DFT results

In2BAlN4 (I-4) was studied in PBE, where its volume equals 11.4 A^3/atom.
Within PBE, C15 HfCo2 (FM state) (remark: doubtful) is found to have a near-E_F spin polarization of -34.67 %.
cupric oxide (No. 131) ((001) plane strained biaxially by +1.5%) was studied in PBEsol, where its density of states within about 0.2 eV of the Fermi energy equals 0.553 states/eV per atom and its average band velocity magnitude at E_F equals 3.004 10⁵ m/s.
Cu2SiO4 (No. 121) was studied in r2SCAN (remark: not the ground state), where its net spin moment equals 0.29 μB per atom.
Within LDA, SnS2O6 (No. 205) (remark: doubtful: it includes the strain energy of another functional's geometry) is found to have a heat of formation of -1.62 eV per atom.
Within PBE, In2GaAl4P7 (No. 44) ((001) plane strained biaxially by -0.5%) is found to have a theoretical energy gap of 1.37 eV.
Within PBE+D3(BJ), MoReS2Se2 (No. 156) is found to have a lattice parameter along the a axis of 3.223 angstrom, a lattice parameter c of 24.53 angstrom, a mass density of 7.587 g/cm³ and a mean distance to the closest neighbouring atom of 2.448 angstrom.
Within SCAN, ordered Ba0.5Sr0.5HfO3 (No. 123) ([001] axis strained uniaxially by +1%) is found to have a volume of 14.1 A^3/atom.
Within SevenNet-l3i5 (machine-learned potential), PdNi (Fd-3m) is found to have a bulk modulus B of 160 GPa.
Within RPBE, manganese ditelluride (No. 205) is found to have a net spin moment of 0.78 μB per atom.
Li2BiAsF12 (P-1) (-0.8% biaxial strain in the (001) plane) was studied in B3LYP, where its theoretical smallest valence-to-conduction band gap at the same k-point equals 5.062 eV.
Within r2SCAN, Mg10TlIn (No. 5) (-3.6% biaxial strain in (001), no Poisson relaxation) is found to have a density of states within about 0.4 eV of the Fermi energy of 0.343 states/eV per atom and a mean in-plane stress (negative in compression) of -4.236 GPa.
Within PET-OMat-S (machine-learned potential), Hf2Zr2C3N (No. 166) ((0001) plane strained biaxially by -1%) is found to have an E_strain of 3.994 meV per atom and a mean in-plane stress (negative in compression) of -5.169 GPa.
rutile titanium dioxide (No. 136) ((100) plane strained biaxially by -3%) was studied in optB86b-vdW, where its E_strain equals 17.97 meV per atom and its mean in-plane stress (negative in compression) equals -9.001 GPa.
Sc5N4P (No. 12) ([010] axis strained uniaxially by -0.5%) was studied in PBE, where its lattice parameter along the a axis equals 10.95 angstrom, its cell length b equals 3.225 angstrom, its lattice parameter c equals 8.398 angstrom, its mass density equals 3.984 g/cm³, its mean distance to the closest neighbouring atom equals 2.238 angstrom and its min. P–1NN distance equals 2.546 angstrom.
Within MACE-MPA-0 (machine-learned potential), ordered Ga0.5In1.5O3 (No. 146) is found to have a volume of 12.3 A^3/atom.